SG4 gives the (100) surface plane of LaSc2Ga4 intermetallic [No. 71] (8.1 Å film) an electronic density of states near the Fermi level (within about 0.2 eV) of 0.968 states/eV per atom. DFT (r2SCAN) gives a neutral Cu vacancy (site 1 of 2) in AuCu6In [P-6m2] (24-atom cell) a mean outward relaxation of the nearest neighbours around the defect of -0.015 angstrom and a maximum change in position of a host atom of 0.197 angstrom. WC predicts that the (010) surface plane of Y2Se2Te [No. 71] (8.4 Å film) has an ionization potential of 5.32 eV. MS0 predicts that a sheet of ZrSnSSe3 [Pm] (1 layer) has a calculated direct band gap of 1.316 eV. r2SCAN+D3(BJ) gives a neutral Ta vacancy (next to 3 S and 3 Se) in TaMoSSe3 [P3m1] (48-atom cell, from the pure elements) a formation energy E_f of 4.37 eV. BEEF-vdW gives Mo_Ta in potassium tantalate (KTaO3) [No. 221] (1 in 8) a calculated largest gap near E_F of 1.523 eV and a calculated electronic gap between occupied and empty levels of 0.000 eV. As measured, undoped KTaO3 (cubic perovskite, Pm-3m) has a band gap of 3.65 eV (77 K, second of two analyses of same data, Faraday effect). MACE-MPA-0 (machine-learned potential) gives BaSrFe2Rh2P4 [No. 21] a polycrystalline transverse sound velocity of 2.555 km s⁻¹ and a Debye characteristic temperature from elastic data of 321.3 K. r2SCAN+SOC gives the (110) surface plane of LaSc2Al3 intermetallic [No. 123] (7.3 Å film) a work function Φ of 3.58 eV. PET-MAD-S 1.6 (machine-learned potential) gives V_Au[0] (next to 6 Sb) in Au4GeSb3 [No. 221] (32-atom cell, from the pure elements) a formation energy E_f of 0.29 eV. DFT (r2SCAN) gives Ga2B5P6Sb [No. 160] a lattice parameter a of 3.463 angstrom and a cell parameter along the c axis of 60.26 angstrom. hybrid DFT (HSE06) gives the (111) surface plane of MoZn3 intermetallic [No. 221] (4.4 Å film) (remark: doubtful: it includes the strain energy of another functional's geometry) an E_surf of 1.84 J m⁻². HLE17 gives Ca2BiAs (calcium bismuth arsenide) [No. 123] (remark: doubtful) an electronic density of states near the Fermi level (within about 0.2 eV) of 0.442 states/eV per atom and a ⟨v_F⟩ of 7.651 10⁵ m/s. r2SCAN-L gives La3PAs2 [No. 71] (remark: doubtful: the gap is so narrow that the bands may be crossed or inverted) a calculated band gap E_g of 0.06 eV. HSE12s predicts that Pt_Nb[0] in NbPt6Sn intermetallic [No. 123] (32-atom cell) has an electronic density of states near the Fermi level (within about 0.4 eV) of 0.369 states/eV per atom. HSE12 gives a slab cut parallel to the (101) plane of CoAu5 intermetallic (about 11 Å thick ({331} on the underlying cubic axes), with Ag for the outermost Au) a work function Φ of 4.20 eV. DFT (r2SCAN) predicts that H_O (site 3 of 3) in magnesium selenate (MgSeO4) [No. 62] (1 in 32) has a ΔE_sub of 3.57 eV. PET-OMat-S (machine-learned potential) predicts that V_Ti[0] in TiNi6Zn intermetallic [No. 123] (32-atom cell, from the pure elements) has a formation energy E_f of 3.97 eV. B3PW91 predicts that S substituting for O (next to 5 Ca and 1 Mg) in Ca3MgO4 [Cmmm] (1 in 16) has a calculated largest gap near E_F of 5.354 eV and a calculated electronic gap between occupied and empty levels of 5.354 eV. DFT (PBEsol) predicts that V_Cl[0] (1-fold site) in TlZnCl3 (thallium zinc chloride) [No. 12] (30-atom cell) has a net spin magnetization integrated over the cell of 1 Bohr magnetons and a highest spin moment of any atom of 0.196 Bohr magnetons. rev-vdW-DF2 gives Hf2ZrTaS8 [C2/m] a calculated band gap E_g of 0.00 eV. PET-OMAD-S (machine-learned potential) predicts that AgPb4 intermetallic [No. 68] has a highest Gamma-point phonon wavenumber of the calculated cell of 121.3 1/cm. PET-OMat-S (machine-learned potential) gives Zr substituting for Nb in Nb6RhAu [Pm-3] (1 in 24) a ΔE_sub of -0.14 eV. DFT-LDA predicts that C_i[0] in iron digermanide (FeGe2) [No. 136] (24-atom cell) (remark: doubtful: the moment doesn't fit the electron count, so bands are partly filled on this k-mesh) has a reflectivity R(λ = 589 nm) of 46.23 %, an index of refraction at 589 nm of 4.582, an extinction coefficient at 589 nm of 1.711, an index of refraction at 193 nm of 1.252 and an extinction coefficient at 193 nm of 2.614. DFT (PBEsol) gives CsKOs2F12 [R-3m] (remark: doubtful: two programs disagree under PBEsol) an index of refraction at 193 nm of 1.488.